We ran RPBE on the (110) surface plane of Cu₂HfSn [Fm3̄m] (remark: on (110), O next to Hf, H to Cu and Hf) and found that its barrier to splitting adsorbed H2O in RPBE is 0.50 eV, its transition-state energy for splitting H2O in RPBE is -0.135 eV and its energy of H2O's fragments side by side in RPBE is -1.74 eV.

We ran r2SCAN+D4 on LiYI₄ [P2/m] and found that its net magnetic moment is 0.00 μB/atom.

We ran DFT-r2SCAN on SrInGeH [P3m1] and found that its bulk modulus is 45 GPa.

When Fe₅Al₆ [I4/mmm] is calculated with DFT-r2SCAN, the formation energy is -0.20 eV/atom.